Simulation summary

| Compound | Symmetry | Case | Functional | Remark | Result |
|---|---|---|---|---|---|
| Y2PdCuAl4 | Amm2 | - | r²SCAN+SOC | - | DOS near EF (about ±0.4 eV) 0.305 states/eV per atom |
| Zr2IrPtSi2 | Pmn21 | - | r²SCAN+SOC | - | DOS near EF (about ±0.4 eV) 0.456 states/eV per atom |
| CrSnO2 | P63/mmc | neutral Sn vacancy (V(Sn)), 32-site supercell | HSE06 | doubtful | DOS near EF (about ±0.4 eV) 0.089 states/eV per atom; spin polarisation near the Fermi level -0.30 % |
| NdIrInAl3Ga | Fmmm | - | PBEsol | not the ground state | DOS near EF (about ±0.4 eV) 0.989 states/eV per atom; spin polarisation near the Fermi level 70.26 %; largest atomic spin magnetic moment 2.994 Bohr magnetons; ΔH_mix relative to NdIrInGa4 (P4/mmm) and NdIrInAl4 (P4/mmm) -0.536 meV atom⁻¹ |
| TiNbMoGa | P4mm | - | PBEsol | - | DOS near EF (about ±0.4 eV) 0.522 states/eV per atom |
| La9In3O2 | P-3m1 | Sc replacing In (Sc(In)) (site 2 of 2), 1/6 substitution | HSE06 | - | DOS near EF (about ±0.4 eV) 0.707 states/eV per atom |
| TaNb2C3 | C2/m | Si replacing C (Si(C)) (site 1 of 2), 1/18 substitution | HSE06 | - | DOS near EF (about ±0.4 eV) 0.273 states/eV per atom |
| HfZr2Ga2 | P4/mbm | Zn replacing Ga (Zn(Ga)), 1/12 substitution | r²SCAN+SOC | - | DOS near EF (about ±0.4 eV) 1.004 states/eV per atom |
| La3PdAl3Si2 | P31m | Sn substituting for Si, 1 in 12 | r²SCAN+SOC | - | DOS near EF (about ±0.4 eV) 0.457 states/eV per atom |
| TiPt4Pd3Si8 | Pm | neutral Si antisite on the Pt site (Si(Pt)) (site 4 of 4), 32-site supercell | PBEsol | - | DOS near EF (about ±0.4 eV) 0.396 states/eV per atom |
| Ca2Sc3Se6 | C2/m | - | r2SCAN | - | DOS near EF (about ±0.4 eV) 0.359 states/eV per atom; GH 37.95 GPa; Hill Young's modulus EH 92.77 GPa; isotropic Poisson ratio (VRH) 0.222; polycrystalline longitudinal sound velocity 4.993 km s⁻¹; shear sound speed (polycrystalline) 2.984 km s⁻¹ |
| ordered W0.5Mo2.5Al | P-4m2 | Ti replacing W (Ti(W)), 1/4 substitution | r2SCAN | - | DOS near EF (about ±0.4 eV) 0.404 states/eV per atom |
| PtAuGa2 | P-3m1 | - | r²SCAN+SOC | - | DOS near EF (about ±0.4 eV) 0.358 states/eV per atom |
| InAlPSb | P3m1 | Bi replacing Sb (Bi(Sb)), doped with 25% bismuth | r²SCAN+rVV10 | - | DOS near EF (about ±0.4 eV) 0.092 states/eV per atom |
| Sr2Ag3ZnAl4 | P-4m2 | Pb replacing Al (Pb(Al)) (site 1 of 3), doped with 25% lead | r2SCAN | - | DOS near EF (about ±0.4 eV) 0.431 states/eV per atom |
| SrMg6Ag2 | P4/mmm | - | LAK | - | DOS near EF (about ±0.4 eV) 0.393 states/eV per atom |